| Compound | Space group | System | Functional | CBM depth below vacuum [eV] |
|---|---|---|---|---|
| SnPtS4 | C2/m | sheet, 3 layers | PBE+D3(BJ) | 5.12 |
| C | - | P substituting for C in a sheet, 1 in 32 | HSE06 | 3.99 |
| PtS<sub>2</sub> (platinum disulfide) | - | neutral sulfur antisite on the platinum site (S<sub>Pt</sub>) in a sheet, 36 atoms/cell | PBE | 4.69 |
| CrSiTe<sub>3</sub> (chromium silicon telluride) | R-3, #148 | 2D sheet, 2-layer slab | HSE06 | 4.25 |
| Sn<sub>3</sub>Se<sub>4</sub>S<sub>2</sub> | - | 2D sheet | r2SCAN+D3(BJ) | 5.17 |
| GaSe (gallium selenide) | - | 2D sheet | revPBE+D3(BJ) | 3.54 |
| Sn<sub>2</sub>SiGe<sub>3</sub> (100) | Imm2, #44 | d<sub>slab</sub> = 6.3 Å, hydrogen termination | PBEsol | 3.79 |
| TaNbAsP (010) | Imm2, #44 | thickness t = 3.4 Å | PBE | 4.74 |